- the gas-phase dissociative electron attachment e⁻ + MoF5(SMe) → MoF5⁻ + SMe: B2GP-PLYP-D3(BJ)//ωB97X-D3(BJ) (remark: not checked against measurements) thermochemical reaction threshold ΔE(0 K) -1.63 eV
- gas-phase dissociative electron attachment e⁻ + SiH2(NMe3) → SiH(NMe3) + H⁻: CCSD(T)//ωB97X-D3(BJ) (remark: not checked against measurements) thermochemical reaction threshold ΔE(0 K) 2.61 eV
- gas-phase EI fragmentation ZrHCl2 + e⁻ → [ZrHCl]⁺ + Cl + 2e⁻: r2SCAN-D4//ωB97X-D3(BJ) (remark: not checked against measurements) thermochemical reaction threshold ΔE(0 K) 12.42 eV
- gas-phase dissociative electron attachment e⁻ + InMe2(CH2tBu) → InMe2 + CH2tBu⁻: ωB97M-V//ωB97X-D3(BJ) (remark: not checked against measurements) thermochemical reaction threshold ΔE(0 K) 2.53 eV
- the gas-phase dissociative ionization e⁻ + HfF3(NMe2) → HfF2(NMe2)⁺ + F + 2 e⁻: PBE0-D3(BJ)//ωB97X-D3(BJ) (remark: not checked against measurements) thermochemical reaction threshold ΔE(0 K) 13.55 eV
- dissociative electron capture by gaseous GeCl2(PH3) to give GeCl(PH3) + Cl⁻: CCSD(T)//ωB97X-D3(BJ) (remark: not checked against measurements) thermochemical reaction threshold ΔE(0 K) 0.36 eV
- gas-phase dissociative ionization e⁻ + ZnMe(CH2tBu) → Zn(CH2tBu)⁺ + CH3 + 2 e⁻: PBE0-D3(BJ)//ωB97X-D3(BJ) (remark: not checked against measurements) thermochemical reaction threshold ΔE(0 K) 9.71 eV
- gas-phase dissociative ionization e⁻ + InMe(SH) → In(SH) + CH3⁺ + 2 e⁻: ωB97M-V//ωB97X-D3(BJ) (remark: not checked against measurements) thermochemical reaction threshold ΔE(0 K) 10.59 eV
- gas-phase dissociative ionization e⁻ + HfF4(SMe2) → HfF3(SMe2) + F⁺ + 2 e⁻: ωB97M-V//ωB97X-D3(BJ) (remark: not checked against measurements) thermochemical reaction threshold ΔE(0 K) 24.47 eV
- the gas-phase dissociative electron attachment e⁻ + n-C3F7 → C3F6⁻ + F, parent molecule: heptafluoropropyl radical: r2SCAN-D4//ωB97X-D3(BJ) (remark: not checked against measurements) thermochemical reaction threshold ΔE(0 K) 2.30 eV
- the gas-phase dissociative electron attachment e⁻ + HSCH2CH2SH → CH2SH⁻ + CH2SH, parent molecule: 1,2-ethanedithiol: CCSD(T)//ωB97X-D3(BJ) (remark: not checked against measurements) thermochemical reaction threshold ΔE(0 K) 2.75 eV
- the gas-phase dissociative ionization e⁻ + TeCl(NMe2) → Te(NMe2) + Cl⁺ + 2 e⁻: r2SCAN-D4//ωB97X-D3(BJ) (remark: not checked against measurements) thermochemical reaction threshold ΔE(0 K) 15.75 eV